NiGe(101)/PbI₂(0001) [4H polytype] stack | r²SCAN+rVV10 with HSE06 band edges (remark: this method failed a lab check: a barrier's change between two metals on one substrate) | Schottky barrier Φn 0.00 eV
Sb4SiTe7 [P-3m1] | r²SCAN+SOC (remark: The undoped crystal's own electrons and holes change the coefficient by 10 μV/K or more up to 10¹⁸ per cm³ at 300 K, up to 10¹⁹ at 600 K and up to 10²⁰ at 900 K, and the second set's often at heavier doping and lower temperature too. Those values hang on the gap, and on giving electrons and holes the same relaxation time. r2SCAN usually makes a gap too narrow. HSE06 gives these bands a gap of 0.08 eV) | S (undoped, τ ∝ 1/DOS, 300 K) 35 μV K⁻¹ | S (undoped, τ ∝ 1/DOS, 600 K) 21 μV K⁻¹ | S (undoped, τ ∝ 1/DOS, 900 K) 15 μV K⁻¹
monoclinic Ba₂Sr₃Ga₂ [C2/m] | r²SCAN | size of the Ga NMR quadrupolar coupling CQ 26.6 MHz | highest zero-field quadrupole resonance frequency of the Ga nuclei 13.6 MHz
interface of AlₓGa₁₋ₓN (x = 0.25) with In₀.₃₁₂₅Al₀.₆₂₅Ga₀.₀₆₂₅N on a (10−10) GaN substrate | HSE06+SOC (remark: this method failed a lab check: barrier for holes) | valence-band edge of the first layer above that of the second layer 0.009 eV
orthorhombic Fe₂IrPt₆ [Fmmm] | r²SCAN+SOC | Fe orbital moment for magnetization along the c axis 0.066 μ_B | Fe orbital moment for magnetization along the b axis 0.088 μ_B
triclinic Cu₃ZnF₈ [P1] | r²SCAN shifted to the HSE06 gap | principal refractive index at 589 nm (29° from b) 1.50 | index of refraction at 589 nm along a principal axis tilted 47° from a 1.60 | RI at 589 nm (40° from the c axis) 1.62
MgCd4S5 [I-4] | r²SCAN+rVV10 | rms vibrational amplitude of magnesium in the c direction at 298 K 0.121 Å | Mg RMS displacement ⊥ c at 298 K 0.120 Å | rms vibrational amplitude of cadmium in the c direction at 298 K 0.134 Å | Cd RMS displacement ⊥ c at 298 K 0.133 Å | rms vibrational amplitude of sulfur in the c direction at 298 K 0.118 Å | S RMS displacement ⊥ c at 298 K 0.117 Å
monoclinic Pd₆AgAu₂ [C2/m] | r²SCAN | ηQ(Ag) 0.31 | electric field gradient Vzz at Au -2.08 ×10²¹ V/m² | ηQ(Au) 0.52 | size of the Au NMR quadrupolar coupling CQ 27.5 MHz | highest zero-field quadrupole resonance frequency of the Au nuclei 14.4 MHz
hexagonal Co₄Ni₃ [P6₃/m] | r²SCAN+SOC | magnetocrystalline anisotropy K -0.044 MJ/m³ | anisotropy energy E_ani -0.0029 meV per magnetic atom
tetragonal MoPt₁₂Al₃ [P4/mmm] | r²SCAN+SOC | magnetocrystalline anisotropy K 0.17 MJ/m³ | anisotropy energy E_ani 0.26 meV per magnetic atom
NdBi2O4Br [P4/mmm], Mn on Nd's site | r²SCAN with HSE06 band edges (remark: further charges may be stable; 4f levels left out) | (+3/0) charge transition level above the VBM 0.66 eV | (+3/0) charge transition level below the CBM 1.48 eV
AlInP₂(001) [zincblende (100)]/AlAs(100) heterojunction, fit 2 | r²SCAN+rVV10 with HSE06 band edges (remark: not checked against measurements) | conduction-band edge of the film above that of the substrate 0.10 eV
orthorhombic CsB₃H₈ [Cmcm], holes in the valence band | HSE06+SOC | highest power factor normalised by the relaxation time at 300 K 25 ×10¹⁰ W/(m K² s) | highest power factor normalised by the relaxation time at 600 K 28 ×10¹⁰ W/(m K² s) | highest power factor normalised by the relaxation time at 900 K 28 ×10¹⁰ W/(m K² s)
K3NpSb3Se8 [R-3m] | r²SCAN+rVV10 | electric field gradient Vzz at K -1.45 ×10²¹ V/m² | ηQ(K) 0.35 | size of the K NMR quadrupolar coupling CQ 2.11 MHz | highest zero-field quadrupole resonance frequency of the K nuclei 1.08 MHz | electric field gradient Vzz at Sb 2.61 ×10²¹ V/m² | ηQ(Sb) 0.99
cubic Nb₆PtSb [Pm-3] | r²SCAN | elastic stiffness C44 55.7 GPa
scheelite-type SrMoO₄, vacant strontium site (Va_Sr) | r²SCAN with HSE06 band edges (remark: further charges may be stable) | number of unpaired electrons per defect of charge +2 0.00
PtSnTe4 [P2/m] | r²SCAN+rVV10 | electric field gradient Vzz at Pt 4.76 ×10²¹ V/m² | ηQ(Pt) 0.52
orthorhombic ZrP₂O₇ [Pnnm], zirconium-site hafnium (Hf_Zr), in the growth that favours it most | r²SCAN with HSE06 band edges (remark: The perfect crystal gains by a distortion that a defect or a carrier set off in another calculation, so it is probably unstable at 0 K, and these numbers are for the undistorted form) | defect formation energy at the valence band maximum (q = 0) 0.20 eV
orthorhombic Sr₂RhIrN₂ [Pmmm] | r²SCAN | electric field gradient Vzz at Ir -58.1 ×10²¹ V/m² | ηQ(Ir) 0.01 | size of the Ir NMR quadrupolar coupling CQ 1147 MHz | highest zero-field quadrupole resonance frequency of the Ir nuclei 574 MHz
orthorhombic CaFe₂Ga₃ [Cmcm] | r²SCAN+SOC | mL(Fe) with spins along the a direction 0.056 μ_B | Fe orbital moment for magnetization along the c axis 0.064 μ_B
PbS(110)/ferroelectric orthorhombic ZrO₂(110) heterojunction | r²SCAN+rVV10 with HSE06 band edges (remark: this method missed its lab check) | conduction-band edge of the film above that of the substrate -2.32 eV
monoclinic CaAg₂IrF₈ [P2/m] | r²SCAN | magnitude of the spin contribution to the iridium magnetic moment in the presence of SOC 0.04 μ_B | total ms (with SOC) 0.11 μB per formula unit
BiO(NO3) [Pcca], Cl on O's site, site 4c at 0 0.51 0.25 | r²SCAN+rVV10 with HSE06 band edges | zero-phonon energy for electron capture at a centre of charge 0 2.10 eV
tetragonal Zr₃Co₂Al₅ [P4/mbm] | r²SCAN | energy difference E_non-AM − EAM between the most stable non-altermagnetic and altermagnetic orders 1.1 meV per magnetic atom
orthorhombic Li₂GeO₃ [Cmc2₁], interstitial germanium (Geᵢ) | r²SCAN with HSE06 band edges (remark: further charges may be stable) | zero-phonon energy for electron capture at a centre of charge +4 3.77 eV | E_rel (e⁻ capture at q = +4) 1.31 eV | mean energy of the phonons coupled to electron capture by a center of charge +4 46 meV | Huang–Rhys factor (lower bound) for electron capture in the +4 charge state 28.5 | classical electron capture barrier for charge state +4 1.15 eV | luminescence band maximum for radiative capture of an electron by the defect with charge +4 2.46 eV
In2Ge2O7 [Fd-3m], interstitial Ge, in the growth that favours it most | r²SCAN with HSE06 band edges (remark: further charges may be stable) | defect formation energy at the valence band maximum (q = +2) -1.50 eV
W₂C(111)/SiO₂(001) (P4₁2₁2) interface | r²SCAN+rVV10 | interfacial dipole shift -1.97 eV
Zn2WO4 [C2/c], Re on W's site | r²SCAN with HSE06 band edges | zero-phonon energy for electron capture at a centre of charge 0 0.97 eV | classical electron capture barrier for charge state 0 0.06 eV
orthorhombic NbCrNi₆ [Pmm2] | r²SCAN+SOC | magnetocrystalline anisotropy K 0.072 MJ/m³ | anisotropy energy E_ani 0.041 meV per magnetic atom
SrIrF6 [C2/m] | r²SCAN | magnitude of the spin contribution to the iridium magnetic moment in the presence of SOC 0.08 μ_B | total ms (with SOC) 0.16 μB per formula unit
1T-SnSe₂ [P-3m1], tin-site niobium (Nb_Sn) | r²SCAN+rVV10 with HSE06 band edges | (0/−1) charge transition level below the CBM 0.14 eV
amorphous Sb24S76 | r²SCAN+D3 (remark: a learned potential made the glass; the network and its density may be an artifact of the potential) | ΔE_form -0.081 eV/atom